First-principles data

| Formula | Symmetry | Method | Result |
|---|---|---|---|
| CoGa2H10Zr6 | P-62c, hexagonal | r2SCAN | average atomic basin volume of zirconium from Bader analysis 14.4 Å3; average atomic basin volume of cobalt from Bader analysis 11.8 Å3; average atomic basin volume of gallium from Bader analysis 23.4 Å3; average atomic basin volume of hydrogen from Bader analysis 5.4 Å3 |
| BaCr2MnO8 | P-3m1, trigonal | r2SCAN+U | average atomic basin volume of barium from Bader analysis 24.1 Å3; average atomic basin volume of manganese from Bader analysis 9.4 Å3; average atomic basin volume of chromium from Bader analysis 7.3 Å3; average atomic basin volume of oxygen from Bader analysis 16.9 Å3 |
| CsF6HgRb2 | P2_1/c, monoclinic | r2SCAN | average atomic basin volume of cesium from Bader analysis 36.0 Å3; average atomic basin volume of rubidium from Bader analysis 27.1 Å3; average atomic basin volume of mercury from Bader analysis 16.2 Å3; average atomic basin volume of fluorine from Bader analysis 17.8 Å3 |
| CaGa2Pt5 | Immm, orthorhombic | r2SCAN | average atomic basin volume of calcium from Bader analysis 13.4 Å3; average atomic basin volume of platinum from Bader analysis 20.3 Å3; average atomic basin volume of gallium from Bader analysis 11.7 Å3 |
| AgNiRuF6 | P-31c | r2SCAN+U | average atomic basin volume of silver from Bader analysis 20.2 Å3; average atomic basin volume of nickel from Bader analysis 9.0 Å3; average atomic basin volume of ruthenium from Bader analysis 12.5 Å3; average atomic basin volume of fluorine from Bader analysis 14.0 Å3 |
| Li2SiZn | P6_3/mmc, hexagonal | r2SCAN | average atomic basin volume of lithium from Bader analysis 3.8 Å3; average atomic basin volume of zinc from Bader analysis 21.4 Å3; average atomic basin volume of silicon from Bader analysis 33.6 Å3 |
| Cu2ZnSnSeS3 | P1 | r2SCAN | average atomic basin volume of copper from Bader analysis 14.3 Å3; average atomic basin volume of zinc from Bader analysis 13.5 Å3; average atomic basin volume of tin from Bader analysis 19.4 Å3; average atomic basin volume of selenium from Bader analysis 28.5 Å3; average atomic basin volume of sulfur from Bader analysis 24.9 Å3 |
| CrGa2Hf6 | P-62m, hexagonal | r2SCAN | average atomic basin volume of hafnium from Bader analysis 18.1 Å3; average atomic basin volume of chromium from Bader analysis 20.8 Å3; average atomic basin volume of gallium from Bader analysis 23.7 Å3 |
| LaRh2SnGe | P4/nmm | r2SCAN | average atomic basin volume of lanthanum from Bader analysis 21.3 Å3; average atomic basin volume of rhodium from Bader analysis 20.9 Å3; average atomic basin volume of tin from Bader analysis 20.3 Å3; average atomic basin volume of germanium from Bader analysis 16.6 Å3 |
| TlAg2IF2 | P21/m | r2SCAN | average atomic basin volume of thallium from Bader analysis 29.0 Å3; average atomic basin volume of silver from Bader analysis 19.8 Å3; average atomic basin volume of iodine from Bader analysis 36.9 Å3; average atomic basin volume of fluorine from Bader analysis 13.8 Å3 |
| H7OsRb3 | Fmm2, orthorhombic | r2SCAN | average atomic basin volume of rubidium from Bader analysis 27.6 Å3; average atomic basin volume of osmium from Bader analysis 19.6 Å3; average atomic basin volume of hydrogen from Bader analysis 9.6 Å3 |
| B2MoRu5Y2 | P4/mbm, tetragonal | r2SCAN | average atomic basin volume of yttrium from Bader analysis 12.8 Å3; average atomic basin volume of molybdenum from Bader analysis 14.6 Å3; average atomic basin volume of ruthenium from Bader analysis 17.0 Å3; average atomic basin volume of boron from Bader analysis 8.4 Å3 |
| Na2CoCl4 | Pnma | r2SCAN+U | average atomic basin volume of sodium from Bader analysis 9.4 Å3; average atomic basin volume of cobalt from Bader analysis 13.1 Å3; average atomic basin volume of chlorine from Bader analysis 35.5 Å3 |
| Cl6KPbRb2 | P2_1/c, monoclinic | r2SCAN+rVV10 | average atomic basin volume of rubidium from Bader analysis 28.9 Å3; average atomic basin volume of potassium from Bader analysis 20.5 Å3; average atomic basin volume of lead from Bader analysis 19.9 Å3; average atomic basin volume of chlorine from Bader analysis 36.6 Å3 |
| AlInSc | P-6m2, hexagonal | r2SCAN | average atomic basin volume of scandium from Bader analysis 13.1 Å3; average atomic basin volume of indium from Bader analysis 29.8 Å3; average atomic basin volume of aluminum from Bader analysis 18.1 Å3 |
| CaPd2Zn2 | I4/mmm | r2SCAN | average atomic basin volume of calcium from Bader analysis 14.1 Å3; average atomic basin volume of palladium from Bader analysis 24.2 Å3; average atomic basin volume of zinc from Bader analysis 15.3 Å3 |
| V15Pt | Pm-3m | r2SCAN | average atomic basin volume of vanadium from Bader analysis 12.7 Å3; average atomic basin volume of platinum from Bader analysis 22.5 Å3 |
| NiPdS2 | P-4m2, tetragonal | r2SCAN | average atomic basin volume of nickel from Bader analysis 13.2 Å3; average atomic basin volume of palladium from Bader analysis 17.9 Å3; average atomic basin volume of sulfur from Bader analysis 18.7 Å3 |
| Ru2TiGe | P4/mmm | r2SCAN | average atomic basin volume of ruthenium from Bader analysis 16.7 Å3; average atomic basin volume of titanium from Bader analysis 8.7 Å3; average atomic basin volume of germanium from Bader analysis 13.0 Å3 |
| Ga2Pt4ScZn | P4/mmm, tetragonal | r2SCAN | average atomic basin volume of scandium from Bader analysis 9.2 Å3; average atomic basin volume of platinum from Bader analysis 19.8 Å3; average atomic basin volume of zinc from Bader analysis 10.5 Å3; average atomic basin volume of gallium from Bader analysis 11.6 Å3 |
| Ca(N3)2·2H2O | P21/c | r2SCAN+rVV10 | average atomic basin volume of calcium from Bader analysis 12.1 Å3; average atomic basin volume of oxygen from Bader analysis 15.8 Å3; average atomic basin volume of nitrogen from Bader analysis 12.9 Å3; average atomic basin volume of hydrogen from Bader analysis 1.7 Å3 |
| RbLi4Cu3F12 | Im-3 | r2SCAN | average atomic basin volume of rubidium from Bader analysis 19.4 Å3; average atomic basin volume of lithium from Bader analysis 3.0 Å3; average atomic basin volume of copper from Bader analysis 9.5 Å3; average atomic basin volume of fluorine from Bader analysis 12.8 Å3 |
| magnesium antimonide | C2/m, monoclinic | r2SCAN+rVV10 | average atomic basin volume of magnesium from Bader analysis 7.8 Å3; average atomic basin volume of antimony from Bader analysis 55.7 Å3 |
| BaCl8Fe2Rb | C2/m, monoclinic | r2SCAN+U+rVV10 | average atomic basin volume of rubidium from Bader analysis 28.5 Å3; average atomic basin volume of barium from Bader analysis 28.3 Å3; average atomic basin volume of iron from Bader analysis 12.1 Å3; average atomic basin volume of chlorine from Bader analysis 33.0 Å3 |